First-principles data

At the RPA@r2SCAN level, ZrTiNiSi3 (#38) shows a formation energy of -0.47 eV per atom.
At the DFT-LDA level, Pb3SnS2Se2 (#166) shows a formation energy of -0.53 eV per atom.
According to r2SCAN+rVV10, MgZnSi2P4 (#8) has a formation energy of -0.38 eV per atom.
According to HSE06 hybrid DFT, Nb2Cr3Co (R-3m) has a formation energy of 0.66 eV per atom.
According to vdW-DF-C09, Mo2OF8 (#12) (remark: doubtful: the cells may be in different spin or electronic states, so their differences needn't come from the stated change) has a formation energy of -2.55 eV per atom.
At the SCAN+rVV10 level, half-Heusler NaCdAs shows a formation energy of -0.42 eV per atom.
At the SG4 level, CuAg3Ge2S4Te2 (P1) shows a formation energy of -0.14 eV per atom.
According to RPA@r2SCAN, Ca2OsO6 (P-3) has a formation energy of -1.97 eV per atom.
At the SOGGA level, K2TaNbO6 (#44) (remark: doubtful: it includes the strain energy of another functional's geometry) shows a formation energy of -2.63 eV per atom.
At the r2SCAN+D3(BJ) level, AlNbO4 (#119) (starting from the I-4m2 structure) shows a formation energy of -3.01 eV per atom.
At the vdW-DF-cx level, AgAlGeSe4 (#82) (remark: doubtful: it includes the strain energy of another functional's geometry) shows a formation energy of -0.42 eV per atom.
At the DFT-LDA level, Mg3YZn4 (#123) (remark: doubtful: it includes the strain energy of another functional's geometry) shows a formation energy of -0.11 eV per atom.